First-principles data

Within PBEsol ΔSCF on r2SCAN+rVV10 geometries, an N atom (in C8H25N4Zr; bonded to 2 C and Zr, and to Ga of the surface) of reacted Zr(NMe2)4 (turned into C8H25N4Zr (with H from the slab, on Ga and O)) on OH-terminated amorphous InGaZnO4 (6.9 OH nm⁻²) (adsorbate coverage of 0.86 per nm²) (remark: not checked against measurements; one small patch, and a learned potential made the glass; the surface is metastable, as it has a lower form; other products may be lower) is found to have a N 1s core-level shift relative to N bonded to 2 C and Zr in gas-phase Zr(NMe2)4 of 0.39 eV.